{"compound": "amorphous Si60Ta34Al6 oxynitride with 10% N", "method": "a learned potential", "volumetric mass density [g/cm3]": 3.977, "number density [atoms/nm³]": 64.843, "average cation coordination number": 4.357}
{"compound": "glassy aluminum lanthanum barium oxide (La/(Al+La+Ba) = 0.34, Ba/(Al+La+Ba) = 0.17)", "method": "r²SCAN+rVV10", "remark": "a learned potential made the glass", "density d [g/cm3]": 4.80}
{"compound": "glassy SiYAlON (29.6 at.% Si, 5.5 at.% Y, 1.8 at.% Al, 48.5 at.% O and 14.5 at.% N)", "method": "a learned potential", "volumetric mass density [g/cm3]": 2.916, "number density [atoms/nm³]": 74.620, "average cation coordination number": 4.345}
{"compound": "glassy boron zinc silicon oxide (Zn/(B+Zn+Si) = 0.4, Si/(B+Zn+Si) = 0.18)", "method": "r²SCAN+rVV10", "remark": "a learned potential made the glass", "density d [g/cm3]": 3.48}
{"compound": "amorphous Ge11Te89", "method": "r²SCAN+rVV10", "remark": "a learned potential made the glass", "volumetric mass density [g/cm3]": 5.617, "Young's modulus (Y) [GPa]": 19.030, "mean coordination number ⟨r⟩": 2.410, "average bond distance [Å]": 2.781, "ΔE_form [eV per atom]": 0.106}
{"compound": "glassy silicon magnesium oxide (Mg/(Si+Mg) = 0.43)", "method": "r²SCAN+rVV10", "remark": "a learned potential made the glass", "density d [g/cm3]": 2.67}
{"compound": "glassy SiZrON (33.9 at.% Si, 7.4 at.% Zr, 10.6 at.% O and 48.1 at.% N)", "method": "r²SCAN+rVV10", "remark": "a learned potential made the glass", "volumetric mass density [g/cm3]": 3.470, "Young's modulus (Y) [GPa]": 194.541, "average cation coordination number": 4.283, "average bond distance [Å]": 1.826, "ΔE_form [eV per atom]": -1.481}
{"compound": "glassy lanthanum zirconium oxide (Zr/(La+Zr) = 0.46)", "method": "r²SCAN+rVV10", "remark": "a learned potential made the glass", "volumetric mass density [g/cm3]": 5.904, "Young's modulus (Y) [GPa]": 101.649, "average cation coordination number": 6.577, "average bond distance [Å]": 2.328, "ΔE_form [eV per atom]": -3.723}